## Pd9ZrSb2 in P4/mmm, neutral zirconium antisite on the antimony site (ZrSb), relative to the pure elements, supercell of 24 atoms
HSE results
remark: doubtful: it includes the strain energy of another functional's geometry
energy of formation: -1.72 eV

## Sc5SiS5 in C2/m, neutral scandium vacancy (VSc) (site 3 of 3), relative to the pure elements, supercell of 44 atoms
vdW-DF3-opt1 results
remark: doubtful: it includes the strain energy of another functional's geometry
energy of formation: 4.48 eV

## SnCdCl6 in R-3, neutral cadmium self-interstitial (Cd_i), relative to the pure elements, supercell of 32 atoms
HSE results
remark: doubtful: it includes the strain energy of another functional's geometry
energy of formation: -0.57 eV

## SnPt2Sc in P63/mmc, neutral platinum self-interstitial (Pt_i), relative to the pure elements, supercell of 32 atoms
MACE-MPA-0 (machine-learned potential) results
energy of formation: -0.33 eV

## Pt8Y2P in Cm, neutral platinum vacancy (VPt) (site 5 of 5), relative to the pure elements, supercell of 33 atoms
r²SCAN results
energy of formation: 1.79 eV

## CaCs2Se2 in C2/c, neutral cesium vacancy (VCs), relative to the pure elements, supercell of 30 atoms
HSE results
remark: doubtful: it includes the strain energy of another functional's geometry
energy of formation: 3.32 eV

## Ga6PAs2Sb3 in P1, neutral Ga vacancy (site 2 of 6), 24-atom cell, from the pure elements
WC results
remark: doubtful: it includes the strain energy of another functional's geometry
energy of formation: 1.65 eV

## GaPt9Hf2 in P4/mmm, neutral platinum vacancy (VPt) (site 3 of 4), relative to the pure elements, supercell of 24 atoms
optB88-vdW results
remark: doubtful: it includes the strain energy of another functional's geometry
energy of formation: 2.01 eV

## ordered In0.875Al0.125P0.875As0.125 in Pm, neutral arsenic antisite on the phosphorus site (AsP) (site 2 of 7), relative to the pure elements, supercell of 32 atoms
LDA results
remark: doubtful: it includes the strain energy of another functional's geometry
energy of formation: 0.04 eV

## Ag9Mg2Sr in R-3m, neutral magnesium vacancy (VMg), relative to the pure elements, supercell of 48 atoms
r²SCAN results
energy of formation: 1.31 eV

## Al6PtY2Ge4 in R-3m, neutral platinum antisite on the germanium site (PtGe) (7-fold site), relative to the pure elements, supercell of 52 atoms
PET-OMat-S (machine-learned potential) results
energy of formation: -1.51 eV

## Pd6S in P-31c, neutral Pd interstitial, 42-atom cell, Pd-rich
GGA-PBEsol results
energy of formation: 3.09 eV

## FeTi3S6 in P-31c, neutral iron vacancy (VFe), relative to the pure elements, supercell of 40 atoms
MACE-MPA-0 (machine-learned potential) results
energy of formation: 0.75 eV

## ordered CsLi2As0.5Sb0.5 in Pmm2, neutral oxygen interstitial (O_i), relative to the pure elements, supercell of 32 atoms
r²SCAN results
energy of formation: -2.44 eV

## NbW4S8Se2 in Cm, neutral S vacancy (site 1 of 8), 30-atom cell, from the pure elements
rVV10 results
energy of formation: 3.24 eV

## K2Ca2PAs in P4mm, neutral H interstitial, 24-atom cell, from the pure elements
HSE results
remark: doubtful: it includes the strain energy of another functional's geometry
energy of formation: 1.39 eV